Crystal; System; Theory; Remark; Result
decomposition of Si3H8* to SiH3SiH2* + SiH3* on t-MoSi2(112) with Si termination and a precoverage of 2.4 (CH3)3CN/nm²; periodic surface cell of 1.65 square nanometres; r2SCAN+rVV10//rev-vdW-DF2; not checked against measurements; ΔE of reaction with adsorbates at infinite separation -0.79 eV
reaction [CH3][N]1[SiH]2[N]([CH3])[C]12[CH3]* → cyclo[C(CH3)(NCH3)N(CH3)SiH]* on Co(0001); -; optB88-vdW//rev-vdW-DF2; not checked against measurements; ΔE of reaction with adsorbates at infinite separation 0.98 eV
cyclo[CH2CH2CH2CH2CH2CH2CH2CH2]* + * → cyclo[CH2CH2CH2CH2CH2CH2CH2CH]* + H* over Pt(111); -; optB88-vdW//rev-vdW-DF2; not checked against measurements; ΔE of reaction with adsorbates at infinite separation 0.06 eV
hydroxylated monoclinic HfO2 (001) with a bridging OH density of 7.6 nm⁻²; "reaction O-H* + O-Si(SiCl3)Cl2* → (O)2Si(SiCl3)Cl* + HCl (later ligand exchange; following O-H* + Si2Cl6 → O-Si(SiCl3)Cl2* + HCl; the grafted Si is bonded to two O and one OH of the surface; SiCl3 = trichlorosilyl), computational cell spanning 1.06 nm^2"; HSE06-D3(BJ)//r2SCAN+rVV10; not checked against measurements; "ΔE_rxn (to separated products) 1.81 eV; ΔEr (to separated products, best site found) 0.74 eV"
the reaction C2H5* → C2H4* + H* on Al-terminated Al3Ta(110) precovered with 4.3 C2H5 per nm²; 1.4 nm² cell; rev-vdW-DF2; not checked against measurements; ΔE of reaction with adsorbates at infinite separation 0.38 eV
*CHCHCHCHCHCHO → *CHCHCCHCHCHO + *H over Rh(100); -; optB88-vdW//rev-vdW-DF2; not checked against measurements; ΔE of reaction with adsorbates at infinite separation -0.03 eV
CH3OH* → CH2OH* + H* on Ru(10-15) precovered with 1.2 dmpd nm⁻²; 1.69 nm² cell, dmpd: 2,4-dimethylpentadienyl; RPBE//rev-vdW-DF2; not checked against measurements; ΔE of reaction with adsorbates at infinite separation -0.24 eV
reaction MoH2(cyclo[CCHCHCHCH])(Cp)* → MoH2(Cp)* + cyclo[CCHCHCHCH]* on Si-terminated Mo5Si3(110); -; RPBE//rev-vdW-DF2; this method puts whole depositions too far uphill; ΔE of reaction with adsorbates at infinite separation -1.23 eV
reaction Sc(Me-amd)Cp2* → Sc(cyclo[CCHCHCHCH])(Me-amd)(Cp)* + H* on Sc/Si-terminated ScSi(010) (axes c < a < b); Me-amd: N,N'-dimethylacetamidinate; r2SCAN+rVV10//rev-vdW-DF2; "this method puts whole depositions too far uphill; an adsorbate's ring lies on the surface, and has nearly left its metal"; ΔE of reaction with adsorbates at infinite separation -0.31 eV
SiH4* + Br* → SiH3* + HBr* on Si/Ti-terminated C54-type TiSi2(131) (a < b < c setting); -; rev-vdW-DF2; not checked against measurements; ΔE of reaction with adsorbates at infinite separation 1.08 eV
Ge(111) covered by 1 ML H (one per top Ge atom); "etch step (*Ge)2GeBr2 + Br2(g) → (*Ge)GeBr3 + *GeBr (Br2 breaking the Ge-Ge back bond; once the site has reacted with 1 HBr), in-plane supercell area: 1.25 nm2"; HSE06-D3(BJ)//r2SCAN+rVV10; "not checked against measurements; a ligand bridges two atoms, which the equation doesn't show; other bonds change too"; ΔE_rxn (separated reactants → product) -0.22 eV
a-SiC:H (42 at.% H, Si40C44H60); reaction Si-C + HBr → Si-Br + H-C of one molecule with one Si-C bond, at a representative 1.88 Å Si–C bond, with the attacked Si coordinated by 4 C, and the leaving C by 2 H and 2 Si at 107°, 108° and 111° to that bond; rev-vdW-DF2 on r2SCAN+rVV10 geometries; "the same calculation in r2SCAN+rVV10 missed its lab check on reaction energies; the glass is a bond-switching model"; ΔE_rxn (vs. free molecule + empty glass, negative = favourable) 1.35 eV
amorphous MgSiO3 network; reaction Si-O + H2 → Si-H + H-O of one molecule with one Si-O bond, average of 3 typical bonds; r2SCAN on r2SCAN+rVV10 geometries; "the same calculation in r2SCAN+rVV10 missed its lab check on reaction energies; a learned potential made the glass; the search is unsure in glasses with a metal"; ΔE_rxn (vs. free molecule + empty glass, negative = favourable) 1.84 eV
surface decomposition of CNH2* to CNH* + H* on the Al termination of Ni2Al3(10-11); -; optB88-vdW//rev-vdW-DF2; not checked against measurements; ΔE of reaction with adsorbates at infinite separation -0.10 eV
the reaction HI* → H* + I* on Ir(111) precovered with 2.9 CH2CHCH2 per nm²; 1.03 nm² cell; optB88-vdW//rev-vdW-DF2; "not checked against measurements; an adsorbed state may be short-lived"; ΔE of reaction with adsorbates at infinite separation -1.45 eV
ring opening of adsorbed cyclo[CCCHCHCH] to adsorbed CHCHCCCH on the mixed Co/Si-terminated CoSi2(110) surface; -; rev-vdW-DF2; "not checked against measurements; the surface itself rearranges"; ΔE of reaction with adsorbates at infinite separation 0.64 eV
amorphous SiOₓ with x = 1.75 (modelled as Si40O70); reaction Si-Si + NH3 → Si-NH2 + H-Si of one molecule with one Si-Si bond, at one 2.35 Å bond picked as typical, with the attacked Si bonded to 3 O and 1 Si, and the leaving Si to 3 O and 1 Si at angles of 102°, 103° and 132° to the bond; PBE0-D3(BJ) on r2SCAN+rVV10 geometries; "the same calculation in r2SCAN+rVV10 missed its lab check on reaction energies; the glass is a bond-switching model; other bonds change too"; ΔE_rxn (vs. free molecule + empty glass, negative = favourable) 0.06 eV
hydroxylated rutile-SnO2(110) carrying 4.7 terminal OH nm⁻² and 4.7 bridging OH nm⁻²; reaction O-H* + SnCl2 → O-SnCl* + HCl (first ligand exchange), 1.29 nm² simulation cell; rev-vdW-DF2//r2SCAN+rVV10; "not checked against measurements; sensitive to the slab's thickness"; "energy change on going from the separated reactants to the separated products 0.05 eV; reaction energy ΔE, separated reactants → separated products, at the most favorable site found -0.38 eV; energy change from separated reactants to products still adsorbed on the surface -0.44 eV; product desorption energy 0.49 eV"
reaction AlH(CH3)2* → AlH(CH3)* + CH3* on the Al/Ni termination of NiAl(110) precovered by iPr-amd at 1.2 per nm²; 1.64 nm² cell, iPr-amd: N,N'-diisopropylacetamidinate; RPBE//rev-vdW-DF2; this method puts whole depositions too far uphill; ΔE of reaction with adsorbates at infinite separation 0.26 eV
(100) surface of β-ZrF4 with one ZrF4 unit added; ligand transfer F* + Sn(acac)2 → acac* + SnF(acac), which hands acac to the added Zr atom (originally bonded to 6 F), in-plane supercell area: 1.54 nm2; RPBE//r2SCAN+rVV10; "not checked against measurements; the product has a lower form"; energy change of reaction, separated reactants to products after desorption 0.16 eV
Si(100)-(2×1), with one F on each dimer atom; "etch step (*Si)2(*SiF)SiF + F(g) → (*Si)(*SiF)SiF2 + *Si• (F• breaking the Si-Si back bond; biaxially strained by -2%), 1.14 nm² cell"; HSE06-D3(BJ)//r2SCAN+rVV10 with a ωB97M-V cluster correction; "not checked against measurements; its electronic state is in doubt"; ΔE_rxn (separated reactants → product) -3.44 eV
adsorbate-free m-WO3(001); etch step COF2(g) → COF (on 1 O) + F (on 1 W) (COF2 breaking its C-F bond), in-plane supercell area: 1.08 nm2; ωB97M-V//r2SCAN+rVV10; not checked against measurements; ΔE_rxn (separated reactants → product) -0.46 eV
reaction CuH* + H* → Cu* + H2* on Al/Cu-terminated η2-CuAl(001) (axes b < c < a); -; RPBE//rev-vdW-DF2; this method puts whole depositions too far uphill; ΔE of reaction with adsorbates at infinite separation 0.79 eV
reaction HfCpNCl2* → HfNCl2* + (Cp)* on Hf/N-terminated HfN(100); -; RPBE//rev-vdW-DF2; this method puts whole depositions too far uphill; ΔE of reaction with adsorbates at infinite separation -0.06 eV